Within BEEF-vdW, TaVSi2SbP (space group P4mm) is found to have a volume of 16 Å³ per atom.
GaAt3 (space group C2/m, monoclinic) was studied in rVV10, where its volume equals 40 Å³ per atom.